Simulation summary

Mo-site Ir in amorphous MoN (arithmetic mean over sites) was studied in DFT (r2SCAN) (remark: not checked against measurements; a learned potential made the glass; some hops end in hardly any well; only 2 sites gave a value; sites were chosen for an easy hop of the host's atom), where its relative activation energy for vacancy hopping vs Mo (barrier difference less binding) equals -0.58 eV.